Simulation summary

PET-OMat-S (machine-learned potential) predicts that orthorhombic Co₂NiTiSi₂ in Pmc2₁, orthorhombic (1 + 1 superlattice) has a G_VRH of 69.24 GPa, an isotropic Young's modulus in the Voigt–Reuss–Hill (VRH) scheme of 184.4 GPa, an ω_max(Γ) of the simulation cell of 489.8 cm⁻¹, a Poisson's ratio (Hill) of 0.332, a polycrystalline longitudinal elastic wave velocity vl of 6.569 km s⁻¹ and a vt (polycrystal) of 3.295 km s⁻¹.
MACE-MPA-0 (machine-learned potential) predicts that orthorhombic Au₃Pd₃Ir₄ in Pmmm, orthorhombic (1 + 1 superlattice) has a G_VRH of 69.29 GPa and an isotropic Young's modulus in the Voigt–Reuss–Hill (VRH) scheme of 187.1 GPa.
PET-OMAD-S (machine-learned potential) gives ZrMoGe2Si2 in Amm2 a G_VRH of 87.25 GPa, an isotropic Young's modulus in the Voigt–Reuss–Hill (VRH) scheme of 218.4 GPa, an ω_max(Γ) of the simulation cell of 309.9 cm⁻¹, a Poisson's ratio (Hill) of 0.252, a polycrystalline longitudinal elastic wave velocity vl of 6.139 km s⁻¹ and a vt (polycrystal) of 3.536 km s⁻¹.
PET-MAD-S 1.6 (machine-learned potential) gives tetragonal BInP₂ in P4̄m2, tetragonal a G_VRH of 58.20 GPa, an isotropic Young's modulus in the Voigt–Reuss–Hill (VRH) scheme of 146.7 GPa, a C11 of 176.2 GPa, a C12 of 45.27 GPa, a C13 of 69.02 GPa and a C33 of 205.8 GPa.
MACE-MPA-0 (machine-learned potential) predicts that monoclinic V₂NbHfTa₂C₄ in Pc, monoclinic (2 + 2 superlattice) has a G_VRH of 111.4 GPa, an isotropic Young's modulus in the Voigt–Reuss–Hill (VRH) scheme of 291.3 GPa, a Poisson's ratio (Hill) of 0.307, a polycrystalline longitudinal elastic wave velocity vl of 6.155 km s⁻¹, a vt (polycrystal) of 3.246 km s⁻¹ and an elastic Debye temperature θD of 468.1 K.
EAM (force field) gives PdFeCoNi in Pmmm a G_VRH of 52.63 GPa, an isotropic Young's modulus in the Voigt–Reuss–Hill (VRH) scheme of 141.9 GPa and an ω_max(Γ) of the simulation cell of 268.5 cm⁻¹.
PET-OMat-S (machine-learned potential) gives tetragonal PtPdSr in P4̄m2, tetragonal (2 + 2 superlattice) a G_VRH of 38.73 GPa, an isotropic Young's modulus in the Voigt–Reuss–Hill (VRH) scheme of 102.3 GPa, a Poisson's ratio (Hill) of 0.320, a polycrystalline longitudinal elastic wave velocity vl of 3.742 km s⁻¹, a vt (polycrystal) of 1.923 km s⁻¹ and an elastic Debye temperature θD of 234.1 K.
MACE-MPA-0 (machine-learned potential) predicts that monoclinic NbHfO₄ in P2₁, monoclinic has a G_VRH of 66.61 GPa, an isotropic Young's modulus in the Voigt–Reuss–Hill (VRH) scheme of 179.4 GPa, an ω_max(Γ) of the simulation cell of 659.8 cm⁻¹, a Poisson's ratio (Hill) of 0.346, a polycrystalline longitudinal elastic wave velocity vl of 5.919 km s⁻¹ and a vt (polycrystal) of 2.869 km s⁻¹.